orthorhombic Cr3GaC (chromium gallium carbide) (Cmcm), (110) face, film thickness 10.9 Å by DFT (PBEsol) -> mean distance to the nearest neighbour 2.023 Å, distance between the film's outermost nuclei 9.691 Å, shortest distance between two atoms 1.846 Å
orthorhombic GdVO3 (001) surface, film thickness 5.3 Å by DFT (PBEsol) (remark: not the ground state) -> mean distance to the nearest neighbour 1.979 Å, distance between the film's outermost nuclei 4.360 Å, shortest distance between two atoms 1.880 Å
monoclinic TiTa2W8 intermetallic (C2/m), (100) face, film thickness 15.6 Å by r2SCAN meta-GGA -> mean distance to the nearest neighbour 2.708 Å, distance between the film's outermost nuclei 14.64 Å, shortest distance between two atoms 2.665 Å
rhombohedral ZrTiSnS6 (zirconium titanium tin sulfide) (R3), nanosheet, 2 layers thick by rVV10 -> mean distance to the nearest neighbour 2.491 Å, height between the outermost atoms 8.744 Å, mean spacing of the layers 5.830 Å
ilmenite-type sodium manganese trichloride (10-11) surface, film thickness 21.6 Å by HSE06 hybrid DFT -> mean distance to the nearest neighbour 2.541 Å, distance between the film's outermost nuclei 21.42 Å, shortest distance between two atoms 2.352 Å
Ti4FeZn (P4/mmm), (110) surface, 8.3 Å film by DFT (PBEsol) -> mean distance to the nearest neighbour 2.550 Å, distance between the film's outermost nuclei 6.145 Å, shortest distance between two atoms 2.389 Å
tetragonal Hf2AgZn2 intermetallic (P4/mbm), (101) face, film thickness 10.2 Å by r2SCAN meta-GGA -> mean distance to the nearest neighbour 2.634 Å, distance between the film's outermost nuclei 9.495 Å, shortest distance between two atoms 2.466 Å
K2Li2SnTe4 (Fmm2), (110) surface, 8.6 Å film by DFT (PBEsol) -> mean distance to the nearest neighbour 2.899 Å, distance between the film's outermost nuclei 7.778 Å, shortest distance between two atoms 2.704 Å